HSE06 + transition-state theory with r2SCAN prefactors predicts that O-site vacancy in a low-density amorphous InGaZnO$_{4}$ model (5.24 g/cm³) (model 6 (168 atoms/cell)) (remark: a learned potential made the glass; not checked against measurements; corrected for the glass's own relaxation) has a lg(D / cm² s⁻¹) at 100 °C, Fermi level at E$_{C}$, with trapping at charge 0 of -28.0, a lg(D / cm² s⁻¹) at 200 °C, Fermi level at E$_{C}$, with trapping at charge 0 of -21.9, a lg(D / cm² s⁻¹) at 300 °C, Fermi level at E$_{C}$, with trapping at charge 0 of -17.9 and a lg(D / cm² s⁻¹) at 400 °C, Fermi level at E$_{C}$, with trapping at charge 0 of -15.1.